Within G0W0@ωB97X-D3(BJ)//ωB97X-D3(BJ), gaseous WOCl4(C2H4) (name: tetrachloro(ethylene)oxotungsten) (remark: not checked against measurements) is found to have a BE of occupied level 1 (levels counted from the highest, degeneracies grouped) of 10.9 eV, a BE of occupied level 2 (levels counted from the highest, degeneracies grouped) of 11.0 eV, a BE of occupied level 3 (levels counted from the highest, degeneracies grouped) of 11.7 eV, a BE of occupied level 4 (levels counted from the highest, degeneracies grouped) of 11.9 eV, a BE of occupied level 5 (levels counted from the highest, degeneracies grouped) of 13.0 eV and a BE of occupied level 6 (levels counted from the highest, degeneracies grouped) of 13.3 eV.

Within G0W0@ωB97X-D3(BJ)//ωB97X-D3(BJ), gaseous CuMe (name: methylcopper) (remark: not checked against measurements) is found to have a BE of occupied level 1 (levels counted from the highest, degeneracies grouped) of 8.5 eV, a BE of occupied level 2 (levels counted from the highest, degeneracies grouped) of 9.9 eV, a BE of occupied level 3 (levels counted from the highest, degeneracies grouped) of 10.7 eV, a BE of occupied level 4 (levels counted from the highest, degeneracies grouped) of 13.4 eV and a BE of occupied level 5 (levels counted from the highest, degeneracies grouped) of 21.2 eV.

gaseous C2F3Cl (name: chlorotrifluoroethylene) was studied in G0W0@ωB97X-D3(BJ)//ωB97X-D3(BJ), where its BE of occupied level 1 (levels counted from the highest, degeneracies grouped) equals 10.2 eV, its BE of occupied level 2 (levels counted from the highest, degeneracies grouped) equals 13.0 eV, its BE of occupied level 3 (levels counted from the highest, degeneracies grouped) equals 13.7 eV, its BE of occupied level 4 (levels counted from the highest, degeneracies grouped) equals 15.2 eV, its BE of occupied level 5 (levels counted from the highest, degeneracies grouped) equals 16.3 eV and its BE of occupied level 6 (levels counted from the highest, degeneracies grouped) equals 16.9 eV.

Within G0W0@ωB97X-D3(BJ)//ωB97X-D3(BJ), gaseous Al(C5Me5) (name: (pentamethylcyclopentadienyl)aluminium) is found to have a BE of occupied level 1 (levels counted from the highest, degeneracies grouped) of 7.5 eV.

gaseous SiF(NHMe) (name: fluoro(methylamido)silicon) was studied in G0W0@ωB97X-D3(BJ)//ωB97X-D3(BJ), where its BE of occupied level 1 (levels counted from the highest, degeneracies grouped) equals 9.6 eV, its BE of occupied level 2 (levels counted from the highest, degeneracies grouped) equals 10.3 eV, its BE of occupied level 3 (levels counted from the highest, degeneracies grouped) equals 13.8 eV, its BE of occupied level 4 (levels counted from the highest, degeneracies grouped) equals 14.9 eV, its BE of occupied level 5 (levels counted from the highest, degeneracies grouped) equals 15.2 eV and its BE of occupied level 6 (levels counted from the highest, degeneracies grouped) equals 15.5 eV.

Within G0W0@ωB97X-D3(BJ)//ωB97X-D3(BJ), gaseous HfCl2(NMe2)2 (name: dichlorobis(dimethylamido)hafnium) (remark: not checked against measurements) is found to have a BE of occupied level 1 (levels counted from the highest, degeneracies grouped) of 8.9 eV, a BE of occupied level 2 (levels counted from the highest, degeneracies grouped) of 9.1 eV, a BE of occupied level 3 (levels counted from the highest, degeneracies grouped) of 11.3 eV, a BE of occupied level 4 (levels counted from the highest, degeneracies grouped) of 11.3 eV, a BE of occupied level 5 (levels counted from the highest, degeneracies grouped) of 11.6 eV and a BE of occupied level 6 (levels counted from the highest, degeneracies grouped) of 11.6 eV.

gaseous RuCp(dmpd) (name: (cyclopentadienyl)(2,4-dimethylpentadienyl)ruthenium) was studied in G0W0@ωB97X-D3(BJ)//ωB97X-D3(BJ) (remark: not checked against measurements), where its BE of occupied level 1 (levels counted from the highest, degeneracies grouped) equals 7.2 eV, its BE of occupied level 2 (levels counted from the highest, degeneracies grouped) equals 7.3 eV, its BE of occupied level 3 (levels counted from the highest, degeneracies grouped) equals 8.0 eV, its BE of occupied level 4 (levels counted from the highest, degeneracies grouped) equals 8.2 eV, its BE of occupied level 5 (levels counted from the highest, degeneracies grouped) equals 8.5 eV and its BE of occupied level 6 (levels counted from the highest, degeneracies grouped) equals 9.7 eV.

Within G0W0@ωB97X-D3(BJ)//ωB97X-D3(BJ), gaseous RuF(CO)2 (name: dicarbonylfluororuthenium) (remark: not checked against measurements) is found to have a BE of occupied level 1 (levels counted from the highest, degeneracies grouped) of 9.8 eV, a BE of occupied level 2 (levels counted from the highest, degeneracies grouped) of 10.0 eV, a BE of occupied level 3 (levels counted from the highest, degeneracies grouped) of 10.2 eV, a BE of occupied level 4 (levels counted from the highest, degeneracies grouped) of 10.7 eV, a BE of occupied level 5 (levels counted from the highest, degeneracies grouped) of 13.1 eV and a BE of occupied level 6 (levels counted from the highest, degeneracies grouped) of 13.5 eV.